Calculated properties

* oxidative attack of aqueous HO2⁻ on the Ge–Si bond of the Ge(SiH3)(OH)F–SiH3 cluster model of SiGe, with 3 extra water molecules treated explicitly, 1 mol L⁻¹ etchant, oxidation via a multistep mechanism: ωB97M-V/SMD//B3LYP-D4 (remark: this method missed its lab check) Gibbs energy of the reactant complex relative to the separated reactants (25 °C) 0.5 kJ/mol, Gibbs energy of the first intermediate relative to the separated reactants (with the bond whole, 25 °C) -20.1 kJ/mol, Gibbs energy of the second intermediate relative to the separated reactants (with the bond broken and nothing in its place, 25 °C) -34.4 kJ/mol, Gibbs energy of the third transition state relative to the separated reactants (Ge-O forms, O-O breaks and H transfer, 25 °C) 7.2 kJ/mol, Gibbs energy of the product complex relative to the separated reactants (25 °C) -491.9 kJ/mol
* W-terminated WC(0001) slab, bare, etch step CH3Cl(g) → CH3 (on 3 W) + Cl (on 3 W) (CH3Cl breaking its C-Cl bond), surface unit cell of 0.88 nm²: r2SCAN+rVV10 zero-point correction to the activation barrier (from the adsorbed state) -0.08 eV, zero-point correction to the transition-state energy (relative to the separated reactants) -0.05 eV, zero-point correction to the adsorption energy before reaction 0.03 eV, zero-point correction to the reaction energy (from the separated reactants to the product) -0.05 eV
* hydroxyl-covered monoclinic HfO2(001) with a bridging OH density of 7.6 × 10¹⁴ cm⁻², surface O atom (bonded to H and 2 Hf, and to Hf of the adsorbate; 0.2 Å above the adsorbate-free surface's top heavy atom) beside intact adsorbed HfCp(NMe2)3, adsorbed at a surface density of 0.95 × 10¹⁴ per cm²: PBEsol ΔSCF on r2SCAN+rVV10 geometries (remark: its lab check passed, but had no case like this; partly dissociated, with a bond stretched by over 18%; at best metastable, as a reacted form is lower) core-level O 1s binding energy (from the vacuum level of the adsorbate-free surface, calibrated to one measured line) 536.73 eV, core-level O 1s binding-energy shift (relative to the substrate's own line) 1.33 eV
* single Ag interstitial in amorphous sp² BN, charge state -1, averaged over the lowest-energy site in each cell: DFT (r2SCAN) (remark: this method missed its lab check; the glass is a bond-switching model; the guest binds to a flaw of the glass in some cells; charge or spin leaves the guest in some cells) distance from Ag to its nearest atom 2.22 Å
* bare Ta(110), ordered monolayer of the alcohol C12H26O (R-OH → RO* + ½ H2, R = dodecyl), 5.21 molecules per nm², 2 per cell: optB88-vdW on rev-vdW-DF2 geometries (remark: not checked against measurements) reaction energy per molecule (from the uncoated surface and the gas, negative if favourable) -3.48 eV
* the gas-phase dissociative ionization e⁻ + Pt(OH)(Me-amd) → Pt(Me-amd)⁺ + OH + 2 e⁻, Me-amd: N,N'-dimethylacetamidinato: r2SCAN-D4//ωB97X-D3(BJ) (remark: not checked against measurements) thermochemical threshold energy at 0 K 10.46 eV
* diamond cubic Si (Fd-3m), S on Si's site next to interstitial Ni, charge +1, spin 1/2, about C1 symmetry, nucleus: Si with 4 Si at 2.34 to 2.35 Å, 5.23 Å from the atom with the most spin: hybrid DFT (HSE06) net spin on the atom (in its Voronoi cell) 0.017 electrons, net s spin on the atom (in its PAW sphere) 0.002 electrons, net p spin on the atom (in its PAW sphere) 0.003 electrons, net d spin on the atom (in its PAW sphere) 0.001 electrons
* HfO2/SiO2 on Si0.75Ge0.25(001) strained to Si, Si atom (bonded to 1 H at 1.48 Å, 2 Si at 2.32 to 2.33 Å and 1 Ge at 2.38 Å; bonded to the added H; 1.6 Å into the Si0.75Ge0.25 from the Si0.75Ge0.25/SiO2 interface at the channel's upper face) at a Si vacancy with added 3 H (charge 0; spin moment 1 μB; 2.9 Å into the Si0.75Ge0.25 from the Si0.75Ge0.25/SiO2 interface at the channel's upper face) in a stack: r2SCAN ΔSCF on HSE06 geometries (remark: atoms' shifts narrowly missed their lab check; one small model of the interface; the alloy is an ordered stand-in; the mean of any spin-split line; the frozen core made Si's shifts 12% too large in test molecules) core-level Si 2p binding-energy shift (relative to the same atom without the defect) 0.00 eV
* H-covered Ge(001)-2×1, reaction Si2H6(g) + H* → SiH3* + SiH4(g) (exchange with a surface group; the molecule's Si atom gives one of its own H atoms to the leaving group, and takes the surface's) at a surface Sn atom next to Ge, 2.56 nm² cell: rev-vdW-DF2//r2SCAN+rVV10 (remark: not checked against measurements) adsorption energy before reaction (negative if bound) -0.33 eV, reaction energy (from the separated reactants to the separated products) -0.49 eV, reaction energy (from the separated reactants to the adsorbed products, before desorption) -0.65 eV, desorption energy of the gaseous product 0.17 eV
* corundum (Al2O3), Cu at an interstitial site, M_tot = 2 μ_B at q = +3, M_tot = 1 μ_B at q = +2: DFT (r2SCAN) mass-weighted displacement ΔQ between the charge states (+3/+2) 1.21 amu^½ Å, largest displacement of an atom between the charge states (+3/+2) 0.12 Å
* reaction Ir(EtCp)(cod)* → Ir(EtCp)* + cod* on Ir(111) precovered with 3.7 NH per nm², 1.61 nm² cell, cod: 1,5-cyclooctadiene: harmonic transition-state theory on optB88-vdW//rev-vdW-DF2 (remark: the same calculation in rev-vdW-DF2 missed its lab check on clean surfaces' barriers; the layer has a lower arrangement that the search missed; the search may have missed a lower arrangement of the layer; only an estimate, as no saddle converged; may be too fast, as any rise to the separated fragments isn't counted; DFT didn't follow the whole path) log10 of the forward rate constant in s⁻¹ (200 °C) -8.9, log10 of the forward rate constant in s⁻¹ (300 °C) -5.0, log10 of the forward rate constant in s⁻¹ (400 °C) -2.3, log10 of the reaction probability per collision from the gas (300 °C, if the layer doesn't block it) -11.9
* a single Mn adatom on Cu(100) under 1.5% of biaxial compression: transition-state theory on PBEsol with r2SCAN+rVV10's prefactor (remark: not checked against measurements) rate per path of hopping in the easiest direction (25 °C) 32000 s⁻¹, rate per path of hopping in the easiest direction (100 °C) 1.3e+06 s⁻¹, rate per path of hopping in the easiest direction (250 °C) 8.9e+07 s⁻¹, rate per path of hopping in the easiest direction (400 °C) 9.2e+08 s⁻¹
* gaseous SnFCl, name: chlorofluorotin: binary-encounter-Bethe (BEB) theory on G0W0 levels//ωB97X-D3(BJ) (remark: not checked against measurements) electron energy at the peak of the ionization cross section 72 eV
* rhombohedral Bi2Te3, substitutional Sr on the Bi site, μi = μi(pure element) for every species: hybrid DFT (HSE06) (remark: not checked against measurements) formation energy with Fermi level in mid gap -2.79 eV, most stable charge with Fermi level in mid gap -1 e, formation energy with Fermi level at valence band top (charge -1) -2.36 eV
* clean GaAs(110), reaction Al(CH3)3(g) → Al(CH3)2* + CH3* (dissociative adsorption; Al(CH3)2 goes to the Ga atom and CH3 to the As atom) at two top atoms that face each other across a trough (bare Ga and bare As), 1.35 nm² cell: r2SCAN+rVV10 (remark: not checked against measurements) adsorption energy before reaction (negative if bound) -1.23 eV, reaction energy (from the separated reactants to the product) -0.01 eV
* CoAl (#221), constant hydrostatic P = 8 GPa, tension ∥ [111], other σij relaxed, σ and ε referenced to the state under P alone: DFT (r2SCAN) (remark: run without spin, though a magnetic state lies lower at the highest stress) transverse strain (along [1-10], at 15% tensile strain) -2.8 %, transverse strain (along [1-10], at 17.5% tensile strain) -3.3 %, transverse strain (along [1-10], at 20% tensile strain) -3.8 %, transverse strain (along [1-10], at 22.5% tensile strain) -4.3 %, transverse strain (along [1-10], at 25% tensile strain) -4.7 %, transverse strain (along [1-10], at 27.5% tensile strain) -5.2 %
* elementary step H2* → 2H* on Rh(211) in the presence of 2.8 CH2CHCH2* per nm², 1.07 nm² surface supercell: rev-vdW-DF2 (remark: this method missed its lab check on clean surfaces' barriers; the barrier may be too high, as the path starts above the reactants' lowest state) reverse activation barrier from the separately adsorbed products 0.84 eV, energy of the transition state relative to the gas-phase reactant -0.04 eV, energy of the transition state less that on the clean surface, both relative to the gas 0.54 eV
* amorphous In-Ga mixed oxide with a molar In-to-Ga ratio of 1:2, H atom (neighbours Ga at 1.60 Å (which has 3 O), In at 2.05 Å (5 O), Ga at 2.12 Å (4 O); nearest O at 2.47 and 2.47 Å) at an O vacancy holding one H (charge +1; as H on metal; the missing O was bonded to 1 In and 2 Ga; nearest metals Ga at 1.8 Å, Ga at 1.9 Å, In at 2.1 Å, Ga at 3.0 Å and Ga at 3.3 Å): DFT (r2SCAN) (remark: such values missed their lab check, which had only other elements; a learned potential made the glass) quadrupole coupling C_Q of ²H 0.075 MHz, field-gradient asymmetry η 0.46
* hydroxylated anatase TiO2(001), with 4.7 terminal OH per nm², band of the bend of OH bonded to Ti (mixed with the Ti-O stretch of OH bonded to Ti; the 2nd highest in wavenumber of 4 such; 2 modes per cell), 1.3 nm² cell: r2SCAN+rVV10 (remark: the real surface's full reconstruction is left out) share of the named motion in the band 68 %
* (001)-oriented monoclinic HfO2 between (001)-oriented Ti3AlC electrodes, added C atom (bonded to 1 Al at 2.01 Å, 2 Hf at 2.11 to 2.20 Å and 2 Ti at 2.19 to 2.59 Å; 1.5 Å outside the electrode's outer plane) at C on O's site (1.5 Å outside the electrode's outer plane) in a stack: LAK ΔSCF on r2SCAN geometries (remark: atoms' shifts narrowly missed their lab check; one small model of the interface; atoms move off their sites; the stack's own moments are left out) core-level C 1s binding energy (from the Fermi level, calibrated to one measured line) 282.17 eV, core-level C 1s binding-energy shift (relative to the mean line inside the electrode without the defect) 0.17 eV
* Si-centred dangling bond with mixed Si₂O back-bonding near SiO2 on Si-strained Si0.75Ge0.25(001), 0.7 Å into the Si0.75Ge0.25 from interface 2, total charge 0, reaction: Si-F → bare Si + F in a nearby bond: DFT (r2SCAN) (remark: one path at one site in one model; not checked against measurements) reaction energy (final less initial state) 2.08 eV
* SiH3Cl adsorbed on Ni/Si-terminated NiSi(111) precovered with 1.9 dmap per nm², 1.54 nm² cell, dmap: 1-dimethylamino-2-propoxide: r2SCAN+rVV10//rev-vdW-DF2 (remark: the same calculation in rev-vdW-DF2 missed its lab check on clean surfaces; the layer has a lower arrangement that the search missed) adsorption energy (negative if bound) -0.84 eV
* zinc-blende ZnS(110) with 1 ML of H2S (one per surface Zn), one-third dissociated into SH and H, band of the S-H stretch of weakly hydrogen-bonded SH bonded to Si and Zn (one mode per cell) at the reacting site after the step S-H* + SiMe3(NMe2) → S-SiMe3* + HNMe2, 1.2 nm² supercell: r2SCAN+rVV10 (remark: the product may have lower forms) harmonic wavenumber 2604 cm-1, harmonic wavenumber with D in place of H 1870 cm-1
* gaseous Ni(Me-amd)(SiH3), Me-amd: N,N'-dimethylacetamidinate: ωB97X-D3(BJ) dipole moment 3.89 D